First-principles data

RPBE//rev-vdW-DF2 predicts that loss of CH3 from adsorbed AlH(CH3)2, giving AlH(CH3)* and CH3*, on Al-terminated Al3Ti(110) already carrying 3.6 N(CH3)2 per nm² (1.4 nm² surface supercell) (remark: the layer rearranges into a higher form than its reference, and a lower one may exist; an adsorbed state may be short-lived; it may split as it lands; the saddle has no imaginary mode on a rigid slab) has an energy barrier for the surface reaction from the adsorbed initial state of 0.09 eV. rev-vdW-DF2 gives an ordered monolayer of the carboxylic acid C7HF5O2 (R-COOH → RCOO* + ½ H2, R = pentafluorophenyl) on (110) face of bare tantalum (packing density 4.35 molecules/nm², 2 per supercell) (remark: this kind of calculation missed its lab check; such changes were mostly too negative; a carboxylate has bent over, and binds through its carbon too) a Φ_coated − Φ_uncoated of 0.43 eV. ωB97M(2) with measured sublimation enthalpies and rev-vdW-DF2's formation energy of the solid predicts that the reaction Ru(dmbd)(CO)3(g) + Al(CH3)3(g) → RuAl(s) + 9/4 CHCCCH(g) + 3 CO(g) + 29/4 H2(g) (dmbd: 2,3-dimethylbutadiene) (remark: the same calculation in ωB97M-V missed its lab check) has a reaction enthalpy at 298 K of 12.38 eV. r2SCAN+rVV10 gives the band of the rock of CH3 bonded to Si (mixed with the antisymmetric Si-C stretch of CH3 bonded to Si; the 3rd highest in wavenumber of 3 such; one mode per cell) at the reacting site after the step O-H* + SiMe3(NEt2) → O-SiMe2(NEt2)* + CH4 on SiO2 (amorphous, surface OH: 4.1 nm⁻²) (1.5 nm² supercell) (remark: one small patch, and a learned potential made the glass; the product may have lower forms) a proportion of the band due to the named motion of 56 %.